Calculated properties

An O atom (neighbours Ga at 1.89 Å (which has 4 O), Zn at 1.96 Å (4 O), Zn at 2.02 Å (4 O), Ga at 2.09 Å (3 O); 3.23 Å from the defect) at an O vacancy holding one H (charge -1; as H on metal; the missing O was bonded to 2 Ga and 1 Zn; nearest metals Ga at 1.6 Å, Zn at 1.7 Å, Ga at 2.1 Å, Ga at 3.1 Å and Zn at 3.5 Å) in InGaZnO4 quenched into the amorphous state at 3 K ps⁻¹ was studied in r2SCAN ΔSCF (remark: not checked against measurements; a learned potential made the glass; it may ionize in a larger cell; metals trap two of the electrons, and in HSE06 such forms are almost never as stable as charge +1; without the cell's charged background, about 0.2 eV higher per unit of positive charge), where its O 1s core-level shift (CLS) from the mean O binding energy in the pristine film equals 0.44 eV. An O atom (of a hydroxyl; neighbours Ga at 1.86 Å (which has 5 O), Ga at 1.95 Å (5 O); H at 0.970 Å; 0.97 Å from the defect) at interstitial H (charge +1; as a hydroxyl; nearest metals Ga at 2.3 Å, Ga at 2.3 Å, Ga at 2.8 Å, Ga at 2.8 Å and Ga at 3.2 Å) in amorphous Ga2O3 was studied in r2SCAN ΔSCF (remark: a learned potential made the glass; without the cell's charged background, about 0.2 eV higher per unit of positive charge), where its O 1s core-level shift (CLS) from the mean O binding energy in the pristine film equals 1.88 eV. Within HSE06 ΔSCF on r2SCAN+rVV10 geometries, an O atom (bonded to Mo) of intact adsorbed MoOCl4 on dried amorphous SiO2, with strained, exposed Si and 1.4 free OH per nm² (coverage 0.69 per nm²) (remark: not checked against measurements; one small patch, and a learned potential made the glass; the surface is metastable, as it has a lower form; at best metastable, as a reacted form is lower; less sure, as electrons probably drifted into a level that the hole pulls down) is found to have an O 1s XPS chemical shift referenced to the O atom bonded to Mo in the free MoOCl4 molecule of -0.44 eV. Within r2SCAN ΔSCF on HSE06 geometries, an O atom (bonded to 2 Si at 1.62 to 1.66 Å with an angle of 121°; 3.3 Å from the defect's centre; 1.8 Å into the Si from the interface) at a Si dangling bond (backed by three Si, a model of the Pb1 centre) (charge +1; 1.4 Å into the Si from the interface) in a stack of Si4O5N2 layer on the (001) surface of silicon (remark: atoms' shifts narrowly missed their lab check; one small model of the interface) is found to have a defect-induced shift in the O 1s binding energy of the same atom of 0.44 eV. An O atom (bonded to 1 Si at 1.64 Å and 1 As at 1.80 Å with an angle of 134°; bonded to the added As; 1.9 Å into the amorphous SiO2 from the interface) at a Si dangling bond (backed by three O) with As in place of the Si (charge 0; 3.0 Å into the amorphous SiO2 from the interface) in a stack of SiO2 on Si(001) was studied in PBEsol ΔSCF on HSE06 geometries (remark: atoms' shifts narrowly missed their lab check; one small model of the interface), where its defect-induced shift in the O 1s binding energy of the same atom equals -0.48 eV, its O 1s initial-state shift referenced to the same atom without the defect equals 0.03 eV and its contribution of final-state screening to the oxygen 1s XPS shift compared with the same atom without the defect equals -0.51 eV. An O atom (bonded to Ru, and to Hf of the surface; one of 2 alike) of intact adsorbed RuO4 on OH-terminated m-HfO2(-111) (terminal OH: 2.3 nm⁻², bridging OH: 2.3 nm⁻²) (0.76 nm⁻² coverage) was studied in PBEsol ΔSCF on r2SCAN+rVV10 geometries (remark: not checked against measurements; less sure, as electrons probably drifted into a level that the hole pulls down), where its O 1s XPS chemical shift referenced to the O atom bonded to Ru in the free RuO4 molecule equals -3.69 eV. An As-on-Al substitution (As_Al) in alpha-aluminum oxide [R-3c, No. 167] (charge 0, atom: O with 3 Al at 1.85 to 1.98 Å and 1 As at 2.14 Å, 2.1 Å from the defect) was studied in HSE06 ΔSCF on r2SCAN geometries (remark: such values missed their lab check), where its ΔBE(O 1s) vs. defect-free bulk equals -0.32 eV.